- MgFe2SbO6 [P1]: r²SCAN+U shifted to the HSE06 gap n∞ 2.09, electronic contribution to the dielectric constant 4.38, RI at 589 nm 2.23, static electronic birefringence 0.018, Δn(589 nm) 0.041, optical absorption edge at 1 μm⁻¹ (direct transitions only) 2.67 eV